DFT results

formula & symmetry & system & functional & remark & result \\
\hline
ordered CdS0.5Se0.5 & - & 2D sheet & PBEsol & - & average nearest-neighbor distance ⟨d_NN⟩ 2.663 Å; thickness t measured between outermost atomic centres 3.128 Å; unit-cell parameter a 3.790 Å; avg. NN distance at the Cd site (3 neighbors) 2.697 Å \\
ScO2 & P42/mnm & - & r2SCAN+rVV10 & - & formation enthalpy -2.74 eV atom⁻¹ \\
ordered VMn2Ge0.5Si0.5 & P4/mmm & P4/mmm order with 33% unlike pairs & PBEsol+DMFT & - & maximum dynamically screened moment of a d shell in the paramagnetic state 0.371 Bohr magnetons; largest instantaneous d-shell moment m_inst 1.927 Bohr magnetons; quasiparticle mass enhancement 1/Z 1.456 \\
EuCd2P2 & P-3m1 & - & PBEsol & - & density of electronic states g(E) within roughly 0.2 eV on either side of the Fermi level 0.436 states/eV per atom; degree of spin polarisation around E_F 96.01 %; maximum local spin moment 6.570 Bohr magnetons \\
Na2LiCu3Si6 & R32 & - & HSE06 & doubtful: it includes the strain energy of another functional's geometry & formation enthalpy 0.23 eV atom⁻¹ \\
LaMnC2 & P41 & - & PET-OMat-S (machine-learned potential) & without LO-TO splitting & highest Γ-point phonon frequency 1124 cm⁻¹ \\
RhCu4Al5 & C2/m & - & PBEsol & - & bulk modulus B 136 GPa \\
TiAg2Al & Fm-3m & - & PBEsol & - & elastic stiffness coefficient c44 81.85 GPa; Poisson's ratio (Voigt–Reuss–Hill average) 0.385 \\
C2H8MgN2O4Te2 & P21/c & at 8 GPa & rVV10 & - & calculated VBM–CBM gap 2.06 eV \\
TiSn3S6Se2 & R-3m & - & AM05 & - & median of the energy distribution of optical transitions 2.887 eV \\
GeSc2Se2Te2 & R-3m & - & LAK & - & density of electronic states g(E) within roughly 0.2 eV on either side of the Fermi level 0.639 states/eV per atom \\
AlNbCN & P4/mmm & - & PET-OMat-S (machine-learned potential) & - & formation enthalpy -0.53 eV atom⁻¹ \\
Hf3CdHg2Ga6 & C2/m & at 6 GPa & PET-MAD-S 1.6 (machine-learned potential) & - & volume per atom 17.0 A^3/atom \\
Ba2PBr & R-3m & - & PBEsol & doubtful & ε_s 15.1 \\
TiNb2Mn3 & P4/mmm & +1.2% uniaxial strain along [001] & r2SCAN & - & density of electronic states g(E) within roughly 0.2 eV on either side of the Fermi level 0.528 states/eV per atom; degree of spin polarisation around E_F -47.18 %; maximum local spin moment 0.576 Bohr magnetons; elastic strain energy 2.132 meV per atom; stress along the uniaxial loading direction (positive for tension) 3.906 GPa \\
CuMnCl3I & P1 & - & r2SCAN & doubtful: it includes the strain energy of another functional's geometry & formation enthalpy -0.94 eV atom⁻¹ \\